When substitutional Cr on the Ti site in rutile TiO₂ (charge +1, spin 1/2, about C1 symmetry, nucleus: Ti with 6 O at 1.90 to 2.01 Å, 2.94 Å from the atom with the most spin) is calculated with DD-PBE0 on HSE06 geometries (remark: hardly checked against measurements for such a metal), the isotropic ⁴⁷Ti hyperfine coupling a is -8.62 MHz and the axial ⁴⁷Ti hyperfine coupling b (A∥ = a + 2b) is -0.61 MHz.
When N on O's site next to Ti on Zr's site in monoclinic ZrO2 [P21/c] (charge 0, spin 1/2, on the O site with 3 Zr at a mean 2.09 Å, about C1 symmetry, nucleus: Ti with 6 O at 1.86 to 2.35 Å and 1 N at 1.96 Å, part of the defect, 1.96 Å from the atom with the most spin) is calculated with HSE06 (remark: transition-metal guests' couplings missed their lab check; this charge is never the stable one; much of the isotropic part may be the PAW potential's error; the orbital term is left out, and may be large), the isotropic ⁴⁷Ti hyperfine coupling a is 4.25 MHz.